Simulation summary

| formula | space group | system | functional | remark | result |
|---|---|---|---|---|---|
| the reaction SiH3N(CH3)2* → SiH2N(CH3)2* + H* on Si-terminated MnP-type RhSi(011) (axes b < a < c) precovered with 3.8 CH2CHCH2 per nm² | - | 1.58 nm² cell | r2SCAN+rVV10//rev-vdW-DF2 | the same calculation in rev-vdW-DF2 missed its lab check on clean surfaces' barriers; the layer has a lower arrangement that the search missed; the layer rearranges into a higher form than its reference, and a lower one may exist; any barrier to entering the layer is left out | energy of the transition state relative to the gas-phase reactant -0.83 eV |
| sapphire (Al2O3) | - | Os_Al, charge +1, spin 1, about C1 symmetry, nucleus: O with 3 Al at 1.90 to 2.07 Å and 1 Os at 1.98 Å, 1.98 Å from the atom with the most spin | DD-PBE0 on HSE06 geometries | not fully relaxed | isotropic ¹⁷O hyperfine coupling a -2.90 MHz; axial ¹⁷O hyperfine coupling b (A∥ = a + 2b) 3.72 MHz; net spin on the atom (in its Voronoi cell) 0.084 electrons |
| MgO | Fm-3m | B on Mg's site next to Li on Mg's site, charge -1, spin 1/2, about Cs symmetry, nucleus: O with 1 B at 1.58 Å and 5 Mg at 2.08 to 2.36 Å, 1.58 Å from the atom with the most spin | PBEsol on HSE06 geometries | - | isotropic ¹⁷O hyperfine coupling a -77.3 MHz; axial ¹⁷O hyperfine coupling b (A∥ = a + 2b) -4.15 MHz; quadrupole coupling eQVzz/h of ¹⁷O -4.41 MHz; net spin on the atom (in its Voronoi cell) 0.038 electrons |
| reaction Hf(CH3NCH2)(N(CH3)2)3* → Hf(N(CH3)2)3* + CH3NCH2* on Si-terminated HfSi(210) (axes b < c < a) | - | - | harmonic transition-state theory on RPBE//rev-vdW-DF2 | - | log10 of the forward rate constant in s⁻¹ (200 °C) 7.1; log10 of the forward rate constant in s⁻¹ (300 °C) 8.2; log10 of the forward rate constant in s⁻¹ (400 °C) 9.0; log10 of the backward rate constant in s⁻¹ (300 °C, per site at unit coverages) 3.8 |